Relaxed structures from a DFT study of Bi at the coincidence interface of Cu(111) with Ti(0001)

They can include metastable forms and reference structures, such as a clean host or a free molecule. Learned potentials proposed many of the starting structures, and made any amorphous part.

A slab (BiCu83Ti36, net moment 10 μB), relaxed in r2SCAN with the first 21 atoms held:
120
Lattice="7.5846 4.379 0 -7.5846 4.379 0 0 0 34.55" pbc="T T F"
Ti -0.796 1.485 13.37
Ti -3.325 2.944 13.371
Ti 1.732 2.944 13.371
Ti -5.853 4.404 13.387
Ti -0.796 4.404 13.387
Ti 4.26 4.404 13.387
Ti -3.324 5.863 13.37
Ti 1.732 5.863 13.37
Ti -0.796 7.323 13.371
Cu -2.06 2.221 15.617
Cu 0.474 2.211 15.617
Cu 2.997 2.221 15.617
Cu -3.33 4.401 15.617
Cu 1.726 4.401 15.617
Cu 6.783 4.401 15.617
Cu -2.054 6.59 15.617
Cu 0.468 6.6 15.617
Cu 3.002 6.59 15.617
Cu -5.853 4.404 15.825
Cu -0.796 4.404 15.825
Cu 4.26 4.404 15.825
Bi 0.044 2.951 4.352
Ti 0.036 0.107 6.38
Ti -2.42 1.53 6.381
Ti 2.51 1.536 6.379
Ti -2.425 4.38 6.378
Ti 2.505 4.373 6.38
Ti 0.04 5.803 6.378
Ti 5.099 2.95 6.628
Ti -5.014 2.952 6.659
Ti 0.044 2.949 7.007
Ti -3.167 2.952 8.712
Ti -5.936 4.55 8.709
Ti 4.184 4.537 8.678
Ti -3.401 5.745 8.682
Ti 1.647 5.732 8.712
Ti -0.654 7.331 8.681
Ti -0.907 1.307 8.838
Ti 1.942 2.951 8.838
Ti -0.907 4.596 8.826
Ti 0.035 2.965 11.038
Ti -5.019 2.961 11.087
Ti 5.094 2.96 11.072
Ti -2.508 1.466 11.168
Ti -7.511 4.388 11.167
Ti -2.473 4.404 11.168
Ti 2.603 4.416 11.168
Ti -5.011 5.833 11.167
Ti 0.04 5.857 11.168
Cu -0.792 1.486 17.744
Cu -3.32 5.865 17.743
Cu 1.735 5.865 17.743
Cu 1.736 1.505 17.785
Cu -4.568 3.666 17.783
Cu -2.073 3.666 17.786
Cu 0.487 3.666 17.785
Cu 2.983 3.666 17.787
Cu 5.543 3.665 17.784
Cu -0.793 5.885 17.784
Cu 4.263 5.884 17.784
Cu 0.455 8.045 17.786
Cu 0.47 0.759 19.838
Cu -0.791 2.943 19.838
Cu 4.264 2.942 19.835
Cu -4.582 5.137 19.836
Cu -2.057 5.137 19.836
Cu 0.474 5.138 19.836
Cu 2.997 5.137 19.835
Cu 5.529 5.136 19.835
Cu 1.737 7.324 19.835
Cu -3.32 2.945 19.853
Cu 1.735 2.946 19.856
Cu -0.793 7.327 19.853
Cu -2.055 2.213 21.908
Cu 0.47 2.215 21.913
Cu 2.999 2.214 21.908
Cu -5.848 4.407 21.904
Cu -3.318 4.405 21.903
Cu -0.791 4.406 21.904
Cu 1.733 4.407 21.908
Cu 4.26 4.404 21.899
Cu 6.79 4.409 21.908
Cu -2.059 6.595 21.904
Cu 0.472 6.597 21.903
Cu 2.998 6.594 21.904
Cu -0.786 1.49 23.982
Cu 1.737 1.489 23.98
Cu -4.578 3.68 23.966
Cu -2.046 3.674 23.969
Cu 0.475 3.676 23.98
Cu 2.997 3.674 23.97
Cu 5.528 3.679 23.966
Cu -3.316 5.863 23.968
Cu -0.786 5.869 23.966
Cu 1.736 5.87 23.968
Cu 4.266 5.864 23.966
Cu 0.475 8.065 23.969
Cu -3.313 2.95 26.016
Cu 4.266 2.95 26.016
Cu -4.588 5.143 26.027
Cu -2.051 5.136 26.017
Cu 0.477 5.129 26.027
Cu 3.005 5.135 26.016
Cu 5.542 5.144 26.026
Cu -0.785 7.33 26.016
Cu 1.738 7.33 26.017
Cu 0.477 0.783 26.065
Cu -0.767 2.938 26.065
Cu 1.721 2.938 26.064
Cu -2.077 2.218 28.037
Cu 3.028 2.217 28.037
Cu -5.83 4.388 28.039
Cu -0.799 4.431 28.039
Cu 1.751 4.43 28.038
Cu 6.784 4.388 28.037
Cu -3.313 4.407 28.066
Cu 4.266 4.407 28.065
Cu -2.052 6.598 28.072
Cu 0.476 6.601 28.066
Cu 3.004 6.598 28.072

A slab (BiCu84Ti36, net moment 9.9 μB), relaxed in r2SCAN with the first 21 atoms held:
121
Lattice="7.5846 4.379 0 -7.5846 4.379 0 0 0 34.55" pbc="T T F"
Ti -0.796 1.485 13.37
Ti -3.325 2.944 13.371
Ti 1.732 2.944 13.371
Ti -5.853 4.404 13.387
Ti -0.796 4.404 13.387
Ti 4.26 4.404 13.387
Ti -3.324 5.863 13.37
Ti 1.732 5.863 13.37
Ti -0.796 7.323 13.371
Cu -2.06 2.221 15.617
Cu 0.474 2.211 15.617
Cu 2.997 2.221 15.617
Cu -3.33 4.401 15.617
Cu 1.726 4.401 15.617
Cu 6.783 4.401 15.617
Cu -2.054 6.59 15.617
Cu 0.468 6.6 15.617
Cu 3.002 6.59 15.617
Cu -5.853 4.404 15.825
Cu -0.796 4.404 15.825
Cu 4.26 4.404 15.825
Bi 2.574 4.412 4.351
Ti 2.581 1.555 6.384
Ti 0.119 2.973 6.381
Ti 5.052 2.979 6.38
Ti 0.122 5.83 6.381
Ti 5.052 5.824 6.379
Ti 2.58 7.246 6.382
Ti -7.533 4.403 6.627
Ti -2.475 4.403 6.66
Ti 2.581 4.402 7.005
Ti -0.862 1.609 8.682
Ti -3.397 2.803 8.711
Ti -5.701 4.401 8.678
Ti -0.631 4.402 8.709
Ti -3.397 6.002 8.713
Ti -0.861 7.196 8.681
Ti 1.633 2.759 8.836
Ti 4.48 4.402 8.826
Ti 1.633 6.045 8.838
Ti 2.599 4.4 11.04
Ti -7.518 4.401 11.073
Ti -2.461 4.4 11.089
Ti -2.484 1.475 11.168
Ti -5.011 2.974 11.166
Ti 0.023 2.959 11.166
Ti 5.103 2.951 11.168
Ti -5.012 5.831 11.168
Ti 0.02 5.847 11.167
Cu -0.792 1.486 17.744
Cu -3.321 5.865 17.744
Cu 1.736 5.865 17.744
Cu 1.735 1.505 17.785
Cu -4.569 3.666 17.784
Cu -2.073 3.666 17.786
Cu 0.488 3.666 17.785
Cu 2.983 3.666 17.786
Cu 5.544 3.666 17.785
Cu -0.793 5.884 17.785
Cu 4.263 5.884 17.785
Cu 0.455 8.045 17.786
Cu 0.47 0.758 19.836
Cu -0.792 2.943 19.835
Cu 4.264 2.943 19.835
Cu -4.583 5.137 19.836
Cu -2.059 5.137 19.836
Cu 0.474 5.137 19.836
Cu 2.998 5.137 19.836
Cu 5.53 5.137 19.836
Cu 1.736 7.322 19.835
Cu -3.321 2.946 19.853
Cu 1.736 2.946 19.854
Cu -0.793 7.325 19.853
Cu -2.056 2.215 21.907
Cu 0.47 2.215 21.907
Cu 3 2.215 21.907
Cu -5.849 4.405 21.902
Cu -3.321 4.407 21.907
Cu -0.793 4.405 21.902
Cu 1.735 4.407 21.907
Cu 4.263 4.405 21.902
Cu 6.791 4.407 21.907
Cu -2.059 6.594 21.906
Cu 0.472 6.594 21.907
Cu 2.998 6.594 21.907
Cu -0.79 1.488 23.973
Cu 1.738 1.487 23.971
Cu -4.583 3.677 23.971
Cu -2.054 3.677 23.971
Cu 0.474 3.677 23.971
Cu 3.002 3.677 23.971
Cu 5.53 3.677 23.971
Cu -3.318 5.867 23.973
Cu -0.79 5.866 23.971
Cu 1.738 5.867 23.973
Cu 4.266 5.866 23.971
Cu 0.474 8.056 23.971
Cu 0.477 0.759 26.031
Cu -3.316 2.949 26.03
Cu -0.787 2.949 26.03
Cu 1.741 2.949 26.03
Cu 4.269 2.949 26.03
Cu -4.58 5.138 26.031
Cu -2.051 5.138 26.031
Cu 0.477 5.138 26.03
Cu 3.005 5.138 26.031
Cu 5.533 5.138 26.031
Cu -0.787 7.328 26.03
Cu 1.741 7.328 26.03
Cu -2.052 2.219 28.073
Cu 0.477 2.219 28.073
Cu 3.005 2.219 28.072
Cu -5.844 4.408 28.072
Cu -3.316 4.408 28.073
Cu -0.788 4.408 28.072
Cu 1.741 4.408 28.073
Cu 4.269 4.408 28.072
Cu 6.797 4.408 28.073
Cu -2.052 6.598 28.072
Cu 0.476 6.598 28.072
Cu 3.005 6.598 28.072
